Compound, Symmetry, Functional, Remark, Theoretical electronic band gap [eV]
Na3PrTb2Te6, "C2/m, #12", HSE06 hybrid DFT, 4f levels left out, 1.73